PBEsol run on WRh3 (space group P63/mmc), Ir-on-Rh substitution, 1 in 18 finished: substitution energy = -0.12 eV
r2SCAN run on HfZrAsP(11-20) surface (space group P-6m2), 5.5 Å film finished: work function = 4.03 eV